DFT results

Formula  Symmetry  System  experimental value  Method  Result
MgCu2-type BaPt2  -  element: H  -  r2SCAN  mean binding energy of hydrogen atoms occupying interstitial voids 0.09 eV atom⁻¹; volume increase of the H-filled structure relative to the unfilled host 56.6 %; number of H atoms inserted per formula unit 6; E_hull of the H-filled phase (that phase excluded from the hull) 141 meV/atom; ΔV per inserted H atom 6.0 Å3
cubic Co1 O6 Pb2 Ta1  Fm-3m, #225  -  -  r2SCAN  formation energy -1.9 eV atom⁻¹
Na2Mg3Sn2  Ibam  -  -  r2SCAN  formation energy -0.3 eV atom⁻¹
Co  Fm-3m  no spin  Co (fcc, Fm-3m): density 8.8 g/cm³ (298 K), cohesive energy 440 kJ/mol (heat of atomization at 298 K)  r2SCAN  theoretical density 9.85 g/cm³; E_coh 4.23 eV atom⁻¹; electronic DOS g(E_F) 1.856 per eV per atom
ClO2F  Cc  -  -  diffusion Monte Carlo on cohesion (with LDA's fixed nodes)  DMC cohesive energy 1.94 eV atom⁻¹
rhombohedral Co3 Mn1 Se8  R-3, #148  -  -  r2SCAN  net spin moment 0.7 μ_B/atom
hexagonal La1 Nb3 O6  P-62m, #189  -  -  G0W0 with the Wannier-Mott model (from r2SCAN)  lowest direct exciton energy (G0W0+BSE) 2.42 eV
orthorhombic Cl1 Eu1 O1  Pmmn, #59  -  -  PBE  largest atom-resolved magnetic moment 6.01 μ_B; μ_0M 0.91 T; absolute value of the spin polarization at E_F 100 %; FM stabilisation energy against the most favourable competing order 0.0 meV per magnetic atom